DFT results

Calculations on Ti-site Al (AlTi) (site 2 of 2) in HfZrTi2O8 (No. 44) (16.7% Al substitution) with r2SCAN (remark: doubtful: a missing or small moment may come from starting with too little spin, or none) yield a calculated max. energy gap near EF of 2.774 eV.
With PBEsol+D3(BJ), we obtain for a sheet of AsGaSe2Te (Cm) (1 layer) (remark: doubtful) a WF of 5.1 eV.
With SevenNet-l3i5 (machine-learned potential), we obtain for a neutral Al vacancy (VAl) (site 2 of 2) in Ga3Al2As5 (No. 160) (relative to the pure elements, supercell of 40 atoms) a formation enthalpy of 2.5 eV.
Calculations on AlSb (F-43m) with PW91 yield a calculated electronic band gap of 1.3 eV. In the lab, it shows a band gap of 1.6 eV (300 K).
Calculations on YHoN2 (No. 123) with PBE (remark: doubtful: it includes the strain energy of another functional's geometry) yield a formation energy referenced to the Fm-3m phases of HoN and YN of 9.849 meV atom⁻¹.
Calculations on TaNbSb2 (Imm2) with MACE-MPA-0 (machine-learned potential) yield a formation enthalpy of 0.0 eV per atom.
Calculations on Ti8Mn4Be3Os (Pm-3m) with PBE yield an average DOS within approximately ±0.4 eV of the Fermi level of 0.728 states/eV per atom.
Calculations on the MgZnO2 (010) surface (No. 59) (6.4 Å thick film) with MACE-MPA-0 (machine-learned potential) yield a surface energy of 0.8 J/m^2.